Simulation summary

SrCaNCl (P-3m1, No. 164) was studied in hybrid DFT (HSE06) (remark: doubtful), where its hole mass (harmonic mean over directions) equals 4.124 m_e. Within PET-OMat-S (machine-learned potential), ZrTaPd10 (C2/m, No. 12) (remark: without LO-TO splitting) is found to have a highest zone-center phonon frequency of 209 cm⁻¹.